## a free-standing (110) film of 8 cation layers cut from monoclinic (P21/c) HfO2, at -3% biaxial strain, bare
r2SCAN on r2SCAN+rVV10 geometries results
remark: not checked against measurements
surface formation energy (mean of both faces, relative to the equally strained crystal): 1.83 J/m^2
energy with respect to strain-free monoclinic bulk (P21/c): 597.4 meV per cation
energy of the equally strained parent crystal relative to the unstrained bulk monoclinic (P21/c) phase: 89.7 meV per cation
vacuum-level difference ΔE$_{vac}$ between the two sides (absolute value): 0.00 eV

## indium zinc oxide (amorphous, 1 In per 3 Zn), Zn atom (neighbours O at 1.88, 1.95 and 2.03 Å; nearest metal Zn at 2.69 Å; 1.72 Å from the defect) with the most spin in its sphere at an O vacancy (charge +1; the missing O was bonded to 4 Zn; nearest metals Zn at 1.7 Å, Zn at 2.0 Å, Zn at 2.4 Å, Zn at 2.5 Å and Zn at 3.4 Å)
LAK on r2SCAN geometries results
remark: not checked against measurements; a learned potential made the glass; the isotropic part lacks core polarization; this form is never the stable one in HSE06
zinc-67 isotropic hyperfine constant: 237 MHz
principal ⁶⁷Zn hyperfine coupling constant of smallest magnitude: 225 MHz
principal ⁶⁷Zn hyperfine coupling constant of intermediate magnitude: 228 MHz
⁶⁷Zn HFC tensor principal value of greatest magnitude: 259 MHz

## a-Si$_{3}$N$_{4}$ with 4.3 NH$_{2}$/nm² and 4.3 NH/nm², reaction [C5H7O2]* + WF6 → F* + [C5H7O2]WF5 at a full inhibitor layer of acetylacetone (enol) (bound by Hacac + NH2* → C5H7O2* + NH3; 3.4 per nm²), 1.16 nm² supercell, gas pressure 10 Pa
transition-state theory on HSE06-D3(BJ)//r2SCAN+rVV10 results
remark: not checked against measurements; a higher saddle may lie on the way; an unconfirmed saddle; its edge-sharing tetrahedra may be unusually reactive; one patch of a glass that a learned potential made; the slab has a lower form; with estimated vibrations
log10 of the forward rate constant from the adsorbed state (s⁻¹) at 400 °C: -12.8

## atomic Cl adsorbed on Si-terminated Mo5Si3(110)
optB88-vdW//rev-vdW-DF2 results
remark: the same calculation in rev-vdW-DF2 missed its lab check
E$_{ad}$ (negative = bound): -3.87 eV
formation energy relative to HCl(g) and H$_{2}$(g): -1.67 eV

## aqueous [Cu(C2H4N4)(OH)], linear, singlet, ligand bound by 1 ring N, protonated at ring N; ligand, in any protonation state: 3-amino-1,2,4-triazole
B3LYP-D4/C-PCM with no outer waters results
Cu–N(ring) bond length: 1.890 Å
Cu–OH bond length: 1.843 Å

## Ag (Fm$\bar{3}$m), substitutional Co atom
r2SCAN meta-GGA results
local magnetic moment on the solute atom: 2.0 μ_B
ΔM$_{tot}$ (defective minus pristine cell): 2.0 μ_B

## amorphous SiO$_{2}$ film surface with an areal OH density of 4.1/nm², reaction O-H* + Ru(cymene)(chd) → O-Ru(cymene)(chd·H)* (Ru(cymene)(chd) = (1,3-cyclohexadiene)(p-cymene)ruthenium) at a full inhibitor layer of bis(dimethylamino)dimethylsilane (bound by SiMe2(NMe2)2 + H* → SiC4H12N* + C2H7N; 2.1 per nm²), less one molecule per cell,, 1.45 nm² supercell
rev-vdW-DF2//r2SCAN+rVV10 results
remark: not checked against measurements; one patch of a glass that a learned potential made; the reference layer relaxed to a lower form; the slab has a lower form
E$_{TS}$ relative to the separated reactants: -0.01 eV
ΔE‡ (from the adsorbed state): 0.85 eV
shift of the transition-state energy by the inhibitor, inhibited less uninhibited surface, each at its best site: 0.47 eV
final-state energy with products adsorbed, relative to reactants at infinite separation: -0.09 eV

## Mo (Im$\bar{3}$m), vacancy-assisted Ni migration, occupying the Mo lattice site, associated with a missing Mo atom
r2SCAN meta-GGA results
Bader charge of Ni in the lowest-energy configuration: -0.48 e
m_Ni, lowest-energy state: 0.0 μ_B
defect-induced volume change upon relaxation, lowest-energy state: -10.3 Å³
shortest Ni–Mo interatomic distance in the most stable configuration: 2.71 Å